Calculated properties

Measurements on V2O3 (R-3c) find an ordered moment of 1.2 μB (for V). With HSE06 hybrid DFT, we obtain for corundum-type V2O3 an average DOS within approximately ±0.4 eV of the Fermi level of 0.009 states/eV per atom and a max. atomic spin moment ms of 1.666 Bohr magnetons. Calculations on Ta3Cu2AuZn6 (Cmmm, orthorhombic) with r2SCAN+rVV10 yield an average DOS within approximately ±0.4 eV of the Fermi level of 0.340 states/eV per atom and an alloy formation enthalpy from the P4/mmm parent compounds TaCuZn2 and TaAuZn2 of 1.242 meV/atom. Calculations on Co(Pd)× in CoPdO3 (R-3, rhombohedral) (40-atom host supercell) with DFT (PBEsol) yield an average DOS within approximately ±0.4 eV of the Fermi level of 0.681 states/eV per atom, a degree of spin polarisation around EF of -7.84 %, a total magnetization of the cell of 2.549 Bohr magnetons and a max. atomic spin moment ms of 2.217 Bohr magnetons. Calculations on a neutral Co-on-Sb antisite (site 2 of 3) in Co4AsSb3 (Pmm2) (32-atom cell) with r2SCAN meta-GGA yield an average DOS within approximately ±0.4 eV of the Fermi level of 0.686 states/eV per atom, a degree of spin polarisation around EF of -11.92 %, a total magnetization of the cell of 4.837 Bohr magnetons and a max. atomic spin moment ms of 2.176 Bohr magnetons. Calculations on V(Zn)× (site 1 of 3) in Ba2AgZn4Ge3 (P-4m2, tetragonal) (40-atom host supercell) with HSE06 hybrid DFT yield an average DOS within approximately ±0.4 eV of the Fermi level of 0.311 states/eV per atom. Calculations on Pb(Al) in PtAuAl4 (P4/mmm, tetragonal) (1 out of 16) with AM05 yield an average DOS within approximately ±0.4 eV of the Fermi level of 0.353 states/eV per atom. Calculations on N substituting for O (next to 1 Cu) in Ba2CuO3 (Immm) (6.67% N) with r2SCAN meta-GGA (remark: doubtful: the average over energy may be far from the value at the Fermi level itself, and can even change the other way) yield an average DOS within approximately ±0.4 eV of the Fermi level of 0.204 states/eV per atom. With DFT (PBEsol), we obtain for Zr(Zn)× in Zr2AgZn6 (P6/mmm, hexagonal) (27-atom host supercell) an average DOS within approximately ±0.4 eV of the Fermi level of 0.522 states/eV per atom. Calculations on Zr4WZn3 (P4/mmm, tetragonal) with r2SCAN meta-GGA yield an average DOS within approximately ±0.4 eV of the Fermi level of 0.675 states/eV per atom. With r2SCAN+D3(BJ), we obtain for Sb(Se) (site 1 of 4) in Ti2NbMoSe8 (P1, triclinic) (1 out of 32) an average DOS within approximately ±0.4 eV of the Fermi level of 0.496 states/eV per atom. With DFT (PBEsol), we obtain for a neutral Sn-on-Si antisite (site 5 of 6) in SnSi3C2Ge2 (Pm) (32-atom cell) an average DOS within approximately ±0.4 eV of the Fermi level of 0.108 states/eV per atom. With optB88-vdW, we obtain for CsCl-type RuAl an average DOS within approximately ±0.4 eV of the Fermi level of 0.760 states/eV per atom. Calculations on Mo2Sn2SeS7 (Pm) with r2SCAN+rVV10 yield an average DOS within approximately ±0.4 eV of the Fermi level of 0.375 states/eV per atom and an alloy formation enthalpy from the Pmmn parent compounds MoSnS4 and MoSnSe4 of 1.537 meV/atom. With OFR2, we obtain for In(Al) (5-fold site) in Ti2CoCu3Al2 (Pm, monoclinic) (doped with 12.5% indium) an average DOS within approximately ±0.4 eV of the Fermi level of 0.678 states/eV per atom. Calculations on Sn substituting for Al in Ti3Ir2NiAl3 (P-62m) (1 in 9) with r2SCAN+SOC yield an average DOS within approximately ±0.4 eV of the Fermi level of 0.374 states/eV per atom. With SOGGA11, we obtain for H(i)× in TaW7 (P-4m2, tetragonal) (32-atom host supercell) an average DOS within approximately ±0.4 eV of the Fermi level of 0.467 states/eV per atom. With HISS+SOC, we obtain for RuCo3Si8 (Fmmm) an average DOS within approximately ±0.4 eV of the Fermi level of 0.302 states/eV per atom. Calculations on V(Hf)× (site 2 of 3) in Hf5Zn (P4/mmm, tetragonal) (24-atom host supercell) with r2SCAN meta-GGA yield an average DOS within approximately ±0.4 eV of the Fermi level of 1.031 states/eV per atom. Calculations on a neutral S vacancy (site 2 of 4) in ZrWMo2S8 (P-6m2) (36-atom cell) with OFR2 yield an average DOS within approximately ±0.4 eV of the Fermi level of 0.167 states/eV per atom. With vdW-DF2, we obtain for H(i)× in WCo3Ni4 (I4/mmm, tetragonal) (32-atom host supercell) an average DOS within approximately ±0.4 eV of the Fermi level of 1.061 states/eV per atom, a degree of spin polarisation around EF of -36.97 %, a total magnetization of the cell of 18.05 Bohr magnetons and a max. atomic spin moment ms of 1.725 Bohr magnetons. With HSE06 hybrid DFT, we obtain for Pd(Zn)× (4-fold site) in Ba2PdZn3Ga4 (P-4m2, tetragonal) (30-atom host supercell) an average DOS within approximately ±0.4 eV of the Fermi level of 0.387 states/eV per atom. With r2SCAN+SOC, we obtain for WPt5 (Cmmm, orthorhombic) an average DOS within approximately ±0.4 eV of the Fermi level of 0.809 states/eV per atom. With AM05, we obtain for HfCoSi (Pnma, orthorhombic) an average DOS within approximately ±0.4 eV of the Fermi level of 0.678 states/eV per atom. With HSE06 hybrid DFT, we obtain for V(Si)× in TaNbSi2P2 (P4mm, tetragonal) (24-atom host supercell) an average DOS within approximately ±0.4 eV of the Fermi level of 0.251 states/eV per atom.